We ran r²SCAN on RhCuF6 [C2/m] (C2/m order with 33% unlike pairs) (remark: doubtful: it includes the strain energy of another functional's geometry) and found that its total energy with respect to the C2/m configuration with 100% unlike-atom pairs is 21.36 meV per atom. We ran rev-vdW-DF2 on HfSn₄S₄Se₆ [P3m1, No. 156] (-1% isotropic strain within the (0001) plane) and found that its calculated minimum vertical band gap is 0.762 eV.